First-principles data

Task: estimate the DFT (r2SCAN) result for Ta6NbRu5 [Immm].
Answer: average Bader volume per Ta atom 14.1 Å³, average Bader volume per Nb atom 15.3 Å³ and average Bader volume per Ru atom 18.4 Å³

Task: estimate the DFT (r2SCAN) result for Pd6AgAu5 [P2/m].
Answer: average Bader volume per Pd atom 15.3 Å³, average Bader volume per Ag atom 14.9 Å³ and average Bader volume per Au atom 17.3 Å³

Q: What does DFT (r2SCAN) give for SnGaPd4 [Pnma]?
A: The average Bader volume per Pd atom is 17.2 Å³, the average Bader volume per Ga atom is 11.3 Å³ and the average Bader volume per Sn atom is 16.3 Å³.

Q: What does DFT (r2SCAN) give for ZnAg2La6 [P-3m1]?
A: The average Bader volume per La atom is 29.7 Å³, the average Bader volume per Ag atom is 33.7 Å³ and the average Bader volume per Zn atom is 29.0 Å³.

Q: What does DFT (r2SCAN) give for GaAg5Pd6 [Immm]?
A: The average Bader volume per Pd atom is 16.5 Å³, the average Bader volume per Ag atom is 15.8 Å³ and the average Bader volume per Ga atom is 11.5 Å³.

Task: estimate the DFT (r2SCAN) result for Zn4CuLa5 [P4/mmm].
Answer: average Bader volume per La atom 25.4 Å³, average Bader volume per Cu atom 25.5 Å³ and average Bader volume per Zn atom 26.8 Å³

Task: estimate the DFT (r2SCAN) result for Hf7CeO16 [P-1].
Answer: average Bader volume per Ce atom 14.7 Å³, average Bader volume per Hf atom 9.9 Å³ and average Bader volume per O atom 12.6 Å³

Task: estimate the DFT (r2SCAN) result for Ga2TiHf [P4/mmm].
Answer: average Bader volume per Hf atom 16.1 Å³, average Bader volume per Ti atom 12.2 Å³ and average Bader volume per Ga atom 19.5 Å³

Task: estimate the DFT (r2SCAN) result for TiZnSiO5 [Cc].
Answer: average Bader volume per Zn atom 11.0 Å³, average Bader volume per Ti atom 6.9 Å³, average Bader volume per Si atom 2.8 Å³ and average Bader volume per O atom 14.6 Å³

Task: estimate the DFT (r2SCAN) result for AlCr3V [Cm].
Answer: average Bader volume per V atom 12.2 Å³, average Bader volume per Cr atom 14.0 Å³ and average Bader volume per Al atom 12.9 Å³

Task: estimate the r2SCAN+rVV10 result for BiSr4P2 [I-42d].
Answer: average Bader volume per Sr atom 20.6 Å³, average Bader volume per Bi atom 50.9 Å³ and average Bader volume per P atom 41.4 Å³

Q: What does r2SCAN+U+rVV10 give for RbTlVI6 [P312]?
A: The average Bader volume per Rb atom is 30.2 Å³, the average Bader volume per Tl atom is 22.8 Å³, the average Bader volume per V atom is 13.0 Å³ and the average Bader volume per I atom is 50.9 Å³.

Task: estimate the DFT (r2SCAN) result for LiMgPdSb [F-43m].
Answer: average Bader volume per Li atom 3.5 Å³, average Bader volume per Mg atom 6.5 Å³, average Bader volume per Pd atom 26.4 Å³ and average Bader volume per Sb atom 32.3 Å³

Q: What does DFT (r2SCAN) give for In3IrSr [Imma]?
A: The average Bader volume per Sr atom is 23.4 Å³, the average Bader volume per Ir atom is 27.2 Å³ and the average Bader volume per In atom is 28.7 Å³.

Q: What does r2SCAN+rVV10 give for PuLiBr6 [C2/m]?
A: The average Bader volume per Li atom is 3.9 Å³, the average Bader volume per Pu atom is 18.0 Å³ and the average Bader volume per Br atom is 36.9 Å³.

Q: What does r2SCAN+rVV10 give for GeNb2Te4 [P21/c]?
A: The average Bader volume per Ge atom is 17.9 Å³, the average Bader volume per Nb atom is 14.8 Å³ and the average Bader volume per Te atom is 34.3 Å³.